MoNb2Ti3B4 in #38
functional: DFT (r2SCAN)
formation energy per atom: -0.70 eV per atom